Computed values

- ScAgZnAl [F-43m], ε_biax = +1% in the (001) plane: DFT-PBEsol ⟨vF⟩ 7.807 10⁵ m/s, energy relative to the unstrained structure 0.634 meV/atom, avg. in-plane stress (+ = tension) 0.709 GPa
- M-YTaO4 [C2/c], +2% uniaxial strain along [100]: HSE06+BSE lowest direct exciton binding energy 0.844 eV, lowest optically allowed excitonic transition energy 5.474 eV, refractive index at 589 nm including excitonic effects 2.154
- Cs₂CdS₂ [Ibam]: DFT-r2SCAN lowest optical phonon frequency at Γ (imaginary shown as negative) 42.09 cm-1, mean electronic dielectric constant ε∞ 3.763, static refractive index n(0) averaged over directions 1.940
- Hg₂Zn₃S₂Te₃ [R3m], shear strain of +1.5% between the [1-100] and [11-20] directions: PET-OMAD-S (machine-learned potential) lowest optical phonon frequency at Γ (imaginary shown as negative) 17.09 cm-1
- PdSe2Br2Cl4 [P-1], at 2 GPa: HSE06+D3 (remark: doubtful: it relaxed to a cell whose proportions differ from the given one's by over 8%; without LO-TO splitting) highest Γ-point phonon frequency 419 cm-1
- WMoSe4 [Cm], at 4 GPa: GFN1-xTB (tight binding) lowest optical phonon frequency at Γ (imaginary shown as negative) 89.84 cm-1
- RuRhPtAl₃ [Amm2], +3% equibiaxial strain in (001), other strain components zero: r2SCAN+SOC calculated bandgap energy 0.0 eV
- ScTiZn [P4/nmm]: DFT-HSE06 calculated bandgap energy 0.0 eV
- stannite Cu₂ZnSiTe₄ [I-42m], uniaxial strain ∥ [110]: -0.75%: PET-OMAD-S (machine-learned potential) lowest optical phonon frequency at Γ (imaginary shown as negative) 50.51 cm-1
- Ti₃ZnC [Pm-3m]: DFT-PBEsol DOS within ~0.2 eV of EF 0.617 states/eV per atom, GH 115.1 GPa, E_VRH 279.1 GPa, C11 368.3 GPa, C12 58.61 GPa, C44 94.21 GPa
- Ba₂Lu₂O₅ [P4/mmm], under 12 GPa: DFT-r2SCAN volumetric change -9.371 %
- Ta6Mn4CoPd [I4/mmm]: BLYP DOS within ~0.4 eV of EF 0.772 states/eV per atom, spin polarisation near the Fermi level 3.35 %, largest single-site spin moment (m_max) 1.194 μB
- Fe₂PtPd [P4/mmm], ε_biax = +0.8% in the (001) plane: HISS (remark: doubtful: it relaxed to a cell whose proportions differ from the given one's by over 8%) volume per atom 15 A^3/atom
- TiAuIn2 [P4/mmm]: MS2 volume per atom 19 A^3/atom
- CaInAlGe2 [P3m1]: DFT-PBEsol DOS within ~0.2 eV of EF 0.131 states/eV per atom, GH 32.39 GPa, E_VRH 81.21 GPa, C11 111.6 GPa, C12 42.01 GPa, C13 28.96 GPa
- Cd₄ZnS₄Se [R3m]: HISS calculated bandgap energy 2.5 eV
- ScNiCoIn [F-43m]: DFT-HSE06 bulk modulus 111 GPa
- TiSi₂C₃ [P3m1]: WC (remark: doubtful: it includes the strain energy of another functional's geometry) heat of formation -0.1 eV atom⁻¹
- La₂AgIn₃ [P3m1]: DFT-PBEsol volume per atom 27 A^3/atom
- AlGeTe3 [P-31m]: SCAN hole effective mass (harmonic mean over directions) 0.317 mₑ
- BeZn₃Se₄ [Pm]: PET-OMat-S (machine-learned potential) volume per atom 22 A^3/atom
- MoRuIrO6 [P3m1], +0.5% biaxial strain in the (0001) plane: DFT-PBEsol calculated bandgap energy 0.0 eV
- L12 ZrRh₃: PET-OMAD-S (machine-learned potential) (remark: without LO-TO splitting) highest Γ-point phonon frequency 217 cm-1
- Y₂ZnAl [Amm2]: DFT-PBEsol DOS within ~0.2 eV of EF 1.064 states/eV per atom, ⟨vF⟩ 2.387 10⁵ m/s, GH 36.42 GPa, E_VRH 91.52 GPa, free-carrier plasma energy averaged over all directions 2.963 eV, ρ0λ averaged over transport directions 18.06 10⁻¹⁶ Ω m²